DFT results

crystal & symmetry & case & method & remark & result & measured \\
\hline
chalcopyrite-type CuPN$_{2}$ & - & +1.6% uniaxial strain parallel to [001] & r²SCAN & - & theoretical minimum direct energy gap 2.447 eV & - \\
LuAl & Pm$\bar{3}$m, No. 221 & - & PET-OMAD-S (machine-learned potential) & - & volume per atom 21 Å3/atom & - \\
CaZn2GaAl & Imm2 & on the lattice of LaZn2GaAl & r²SCAN & - & electrical resistivity at 300 K 12 micro-ohm cm & - \\
Cs3TlF4 & R3m & +1% biaxial strain in the (0001) plane & HSE & - & theoretical minimum direct energy gap 5.807 eV; energy relative to the unstrained structure 0.511 meV/atom; mean in-plane normal stress in the tension-positive convention 0.297 GPa & - \\
NbV$_{2}$Rh$_{3}$ & P4/mmm, No. 123 & - & GGA-PBEsol & - & electronic density of states near the Fermi level (within about 0.2 eV) 0.990 states/eV per atom; polycrystalline shear modulus in the Voigt-Reuss-Hill approximation 101.0 GPa; Young's modulus (Voigt–Reuss–Hill average) 267.4 GPa; C11 431.6 GPa; C12 125.1 GPa; C13 190.3 GPa & - \\
AlMoPt6 & P4/mmm & - & HSE & - & theoretical band gap E$_{g}$ 0.0 eV & - \\
Cu$_{2}$In & Cmcm, No. 63 & - & GGA-PBEsol & - & lowest optical phonon frequency at Γ (imaginary shown as negative) 84.09 1/cm & - \\
Nb5W2 & R-3m & - & GGA-PBEsol & - & phonon-limited basal-plane resistivity at room temperature 12.14 micro-ohm cm; ρ$_{ph}$(300 K) along c 12.92 micro-ohm cm; e-ph coupling constant 0.631; electronic mean free path at room temperature 5.825 nm & - \\
BaTiO3 & Amm2 & +1.12% shear strain between [100] and [001] & r²SCAN & - & theoretical minimum direct energy gap 3.195 eV & unstrained BaTiO3 (P4mm): smallest direct gap 3.05 eV (298 K, optical absorption) \\
Al$_{5}$N$_{2}$P$_{3}$ & R3m, No. 160 & - & BEEF-vdW & - & formation energy -0.6 eV per atom & - \\
AgTlO$_{2}$ & C2/m, No. 12 & - & mBEEF & - & volume per atom 17 Å3/atom & - \\
In$_{6}$P$_{3}$As$_{2}$Sb & P3m1, No. 156 & - & r²SCAN & - & volume per atom 28 Å3/atom & - \\
Si$_{3}$C & R3m, No. 160 & - & SevenNet-l3i5 (machine-learned potential) & - & volume per atom 15 Å3/atom & - \\
ordered Hg$_{0.2}$Zn$_{0.8}$S$_{0.2}$Se$_{0.8}$ & R3m, No. 160 & - & r2SCAN+SOC & doubtful: it includes the strain energy of another functional's geometry & formation energy -0.7 eV per atom & - \\
cubic Laves phase TiCo$_{2}$ & - & +1% equibiaxial strain in (110) & MS-PBEl & - & electronic density of states near the Fermi level (within about 0.2 eV) 1.375 states/eV per atom; energy relative to the unstrained structure 2.865 meV/atom; mean in-plane normal stress in the tension-positive convention 4.097 GPa & - \\
Ag$_{4}$In$_{3}$SnSb$_{4}$ & Pm, No. 6 & - & optB88-vdW & doubtful: the k-mesh, or the interpolation on it, may be too coarse & electronic density of states near the Fermi level (within about 0.4 eV) 0.402 states/eV per atom & - \\